First-principles data

[LC-ωPBE-D3(BJ)/SMD//B3LYP-D4] Si-H bond oxidation by Cl2 in water, with the Si(OSiH3)3-H cluster representing silicon's native oxide, one-step oxidation, [etchant] = 1 M, 3 extra explicit H2O (remark: this method missed its lab check): Gibbs free energy of activation ΔG‡ at 25 °C for the greatest climb from the reactants or any previously reached minimum = 47.6 kJ mol⁻¹, log10(k_Eyring/s⁻¹) per bond at 25 °C with 1 mol/L etchant = 4.5
[r2SCAN+rVV10] amorphous In2O3, reaction In-O + H2 → In-H + H-O of one molecule with one In-O bond, mean over 3 typical bonds (remark: barely checked against measurements; a learned potential made the glass; probably about 0.2 eV too low, to judge by coupled cluster on molecules; the search is unsure in glasses with a metal; reducing the cations instead may be far more favourable): TS energy (relative to the isolated molecule and bare glass) = 1.75 eV
[PBEsol on r2SCAN geometries] TiSi2 (Cmcm), Li migration by the vacancy mechanism, on Si's site, paired with a vacancy of Si, axes a < c < b, rich limits set by the pure elements or spontaneous vacancies, ignoring other compounds (remark: the same calculation in r2SCAN missed its lab check; diffusion in real samples may be far faster): diffusion activation energy at the equilibrium vacancy concentration under Ti-rich conditions = 0.95 eV, diffusion activation energy at the equilibrium vacancy concentration under Si-rich conditions = 1.96 eV
[RPBE//rev-vdW-DF2] SiH2I2* scission to SiHI2* + H* over Ni-terminated δ-phase Ni2Si (100) (lattice axes b < a < c) carrying 5.7 preadsorbed CO per nm², supercell area of 1.05 nm² (remark: the layer rearranges into a higher form than its reference, and a lower one may exist; it may split as it lands; no saddle was found on the path): energy barrier of the proposed pathway from the adsorbed reactant = 0.01 eV
[HSE06] 4H-SiC (P63mc), Sc on Si's site next to interstitial F, 4H polytype, charge -1, spin 1/2, on the quasi-cubic site of Si, about C1 symmetry, nucleus: C with 3 Si at 1.81 to 1.92 Å and 1 Sc at 2.26 Å, with the most spin (remark: this charge is never the stable one): principal ¹³C hyperfine coupling constant of smallest magnitude = 3.59 MHz, ¹³C hyperfine tensor eigenvalue with the second-largest absolute value = 3.83 MHz, A(¹³C) principal value (largest in magnitude) = 174 MHz, core spin-polarisation contribution to the ¹³C Fermi contact term = -65.2 MHz
[RPBE//r2SCAN+rVV10] (101)-oriented alpha-cristobalite SiO2 with a silanol number of 4.9 OH/nm2 (all single silanols), reaction O-H* + SiHMe(OEt)2 → O-SiHMe(OEt)* + EtOH (first ligand exchange), cell area 1.63 nm² (remark: not checked against measurements): energy change on reactant adsorption (adsorbed minus separated) = 0.09 eV, reaction energy after byproduct desorption, relative to the separated reactants = -0.12 eV, reaction energy from separated reactants to separated products at the most favorable site found = -0.14 eV, energy change on going from infinitely separated reactants to surface-bound products, before any desorb = 0.00 eV, desorption energy of the gaseous byproduct = -0.12 eV
[ωB97M-V//ωB97X-D3(BJ)] protonolysis channel of the gas-phase Co(CH2CHCH2)(CO)3 + CH3CH(CH3)OH reaction leading to Co(CH3CH(CH3)O)(CO)3 + CH3CHCH2 (remark: this method missed its lab check on activation energies): activation enthalpy ΔH‡ at 298 K for the singlet pathway from isolated reactants = 98.8 kJ mol⁻¹
[PBEsol ΔSCF on r2SCAN+rVV10 geometries] clean monoclinic HfO2(-111) surface, surface O atom (bonded to 3 Hf, and to Si of the adsorbate; 0.5 Å below the adsorbate-free surface's top heavy atom) beside intact adsorbed SiH2(NHtBu)2, surface coverage 0.76 nm⁻² (remark: its lab check passed, but had no case like this; at best metastable, as a reacted form is lower): O 1s BE (vs. E_vac of the adsorbate-free surface, one-point calibration to experiment) = 536.37 eV, ΔE_B(O 1s) relative to the substrate line = 0.72 eV
[HSE06 on r2SCAN geometries] a-InGaZnO (In:Ga:Zn = 1:1:4), O atom (bonded to 1 In and 3 Zn; 2.59 Å from the defect) at interstitial H (charge -1; as a hydroxyl; nearest metals Zn at 2.3 Å, Zn at 2.7 Å, Zn at 2.7 Å, Ga at 2.8 Å and In at 2.8 Å) (remark: such values missed their lab check; a learned potential made the glass; metals trap two of the electrons, and in HSE06 such forms are almost never as stable as charge +1; includes a lasting rearrangement of the glass): ¹⁷O quadrupole coupling constant (C_Q) = 4.10 MHz
[ωB97M-V//r2SCAN+rVV10] SiH2(NHtBu)2 adsorbed on bare Si0.5Ge0.5(100), with buckled dimers (p(2×2)), molecular adsorption, coverage 0.41 nm⁻² (remark: the same calculation in r2SCAN+rVV10 missed its lab check; one random arrangement of the alloy; at best metastable, as a reacted form is lower in r2SCAN+rVV10): ΔE_ads (negative means binding) = -1.82 eV
[r²SCAN] a-InGaZnO (In:Ga:Zn = 5:1:6), Zn atom (bonded to 4 O; 2.83 Å from the defect) at an O vacancy (charge 0; the missing O was bonded to 1 In and 2 Zn; nearest metals In at 1.3 Å, Zn at 1.7 Å, Zn at 2.7 Å, Zn at 2.8 Å and Zn at 3.2 Å) (remark: such values missed their lab check; a learned potential made the glass; includes a lasting rearrangement of the glass): ⁶⁷Zn quadrupole coupling constant (C_Q) = 24.0 MHz, asymmetry parameter of the nuclear quadrupole interaction = 0.61
[RPBE//rev-vdW-DF2] CH3Cl adsorbed on Al-terminated Ni2Al3(10-11) (remark: the same calculation in rev-vdW-DF2 missed its lab check): binding energy to the surface (negative if bound) = -0.03 eV, E_f [CH4(g)/HCl(g)/H2(g) reference] = 0.91 eV
[LAK on r2SCAN geometries] amorphous In-Ga mixed oxide with a molar In-to-Ga ratio of 1:2, O atom (bonded to 2 In and 2 Ga; 3.71 Å from the defect) at an O vacancy holding one H (charge +1; as H on metal; the missing O was bonded to 1 In and 3 Ga; nearest metals Ga at 1.9 Å, Ga at 1.9 Å, Ga at 2.2 Å, In at 2.3 Å and Ga at 3.4 Å) (remark: such values missed their lab check; a learned potential made the glass): ¹⁷O quadrupole coupling constant (C_Q) = -2.45 MHz
[transition-state theory on PBEsol with r2SCAN+rVV10's prefactor] single Pt adatom at a triangular-microfacet step edge (B step) on the (111) face of Ag (remark: the same calculation in r2SCAN+rVV10 missed its lab check on barriers; the adatom is metastable, as it's lower once it enters or rearranges the surface; the prefactor is assumed, and may be tenfold off; only a scale, as the barrier is under 3 kT): k_ex,down per path (T = 25 °C) = 1e+12 s⁻¹, k_ex,down per path (T = 100 °C) = 1.1e+12 s⁻¹, k_ex,down per path (T = 250 °C) = 1.1e+12 s⁻¹, k_ex,down per path (T = 400 °C) = 1.1e+12 s⁻¹
[r2SCAN+rVV10] (110) face of GaP, otherwise bare, reaction CH3* + H* → CH4(g) (recombinative desorption) at two top atoms that face each other across a trough (Ga-CH3 and P-H), cell area 1.25 nm² (remark: its k-points omit Γ, so the gap may be too wide): calculated thin-slab band gap including surface states before the reaction = 1.76 eV, calculated gap between the highest occupied and lowest unoccupied levels of the thin slab at the transition state (surface states included) = 1.82 eV, calculated E_gap (thin slab, incl. surface states, after reaction, any gas product removed) = 1.88 eV
[HSE06] zircon-type hafnium silicate, La–Ti defect pair (La_{Hf}–Ti_{Hf}), charge +1, spin 1, about C1 symmetry, nucleus: O with 1 Si at 1.65 Å and 2 Hf at 2.15 to 2.30 Å, 2.23 Å from the atom with the most spin: oxygen-17 hyperfine interaction tensor eigenvalue closest to zero = -0.60 MHz, ¹⁷O HFC principal value A_ii (second largest in magnitude) = -1.24 MHz, largest-magnitude principal value of the ¹⁷O hyperfine tensor = -76.9 MHz, core-polarization contribution to the ¹⁷O isotropic hyperfine coupling constant = 21.3 MHz
[r²SCAN] substitutional F at the O site in a-InGaZnO with In:Ga:Zn = 3:1:1, on a fourfold-coordinated O site with Zn (2.00, 2.06 Å) and In (2.12, 2.21 Å) neighbors in the defect-free host (remark: a learned potential made the glass; not checked against measurements; one site in one model): Fermi level, counted upwards from the conduction band minimum, at which the ion takes two electrons and parts into a neutral O vacancy and a distant ion (charge +1) = 1.06 eV
[optB88-vdW on rev-vdW-DF2 geometries] bare Mo(110), ordered monolayer of the phosphonic acid C11H26NO3P (R-PO(OH)2 → RPO3H* + ½ H2, R = 11-aminoundecyl), 4.77 molecules per nm², 1 per cell (remark: not checked against measurements): energy change per molecule on reaction of the gas with the uncoated surface (negative if energy is released) = -4.30 eV
[r2SCAN+rVV10] Hf0.5Zr0.5O2:Sr (Pca2₁, 3.12% cation-site substitution, 1.56% of O sites vacant for charge balance), uniform switching through the tetragonal structure, (111) film, ε_biax = +2%, one quasirandom Zr16Hf15SrO63 cell (remark: this method missed its lab check; the tetragonal structure is no minimum here, so the path may pass by others; real films switch at far lower fields): intrinsic coercive field from the maximum slope of the switching path, forward = 8.9 MV/cm, intrinsic switching field from the maximum slope of the energy path, backward = 4.1 MV/cm
[HSE06 on r2SCAN geometries] a-InGaZnO4 model prepared by cooling at 3 K/ps, Zn atom (bonded to 4 O; 2.36 Å from the defect) at an O vacancy with one H 4.4 Å away (charge +1; as H on metal; the missing O was bonded to 2 Ga and 1 Zn; the metals nearest to the vacant site are Ga at 1.8 Å, Ga at 2.0 Å, Zn at 2.7 Å, Zn at 2.9 Å and Zn at 3.2 Å) (remark: such values missed their lab check; a learned potential made the glass): ⁶⁷Zn quadrupole coupling constant (C_Q) = 34.2 MHz
[DD-PBE0 on HSE06 geometries] sinoite (disilicon dinitride oxide), substitutional Ni on the Si site (Ni_{Si}), charge +1, spin 5/2, about C1 symmetry, nucleus: N with 2 Si at 1.75 Å and 1 Ni at 1.89 Å, 1.89 Å from the atom with the most spin, mean of 2 alike: ¹⁴N isotropic hyperfine coupling constant = 12.6 MHz, ¹⁴N anisotropic hyperfine constant b (A∥ = a + 2b) = 6.14 MHz, ¹⁴N NQCC = 3.71 MHz, site spin magnetisation (Voronoi-cell integration) = 0.808 electrons
[PW6B95-D3(BJ)//ωB97X-D3(BJ)] gas-phase reaction Rh(CH2CHCH2)(CO)2 + PH3 → Rh(PH2)(CO)2 + CH3CHCH2 (remark: the same calculation in ωB97M-V missed its lab check on activation energies): ΔH_TS (298 K, singlet, step 2 of 2, vs. separated reactants) = 91.1 kJ mol⁻¹
[HSE06 on r2SCAN geometries] a-InGaZnO (In:Ga:Zn = 10:1:1), O atom (bonded to 4 In; 3.91 Å from the defect) at an O vacancy (charge +2; the missing O was bonded to 2 In and 1 Zn; nearest metals Zn at 1.7 Å, In at 2.5 Å, In at 2.6 Å, In at 3.4 Å and In at 3.5 Å) (remark: such values missed their lab check; a learned potential made the glass; the sign means little, as η is near 1): ¹⁷O quadrupole coupling constant (C_Q) = 2.38 MHz
[rev-vdW-DF2] AlN(10-10), with one NH2 on each top Al and one H on each top N, band of the symmetric N-H stretch of NH2 bonded to Hf (2 modes per cell) at the reacting site after the step N-H* + N-Hf(NH2)3* → (N)2Hf(NH2)2* + NH3 (earlier: HfCl4 binds at N-H and loses Cl as HCl, then NH3 replaces the grafted group's Cl with NH2, releasing HCl (three times)), 0.9 nm² cell (remark: the product may have lower forms): mean length of the bonds involved in the stretch = 1.023 Å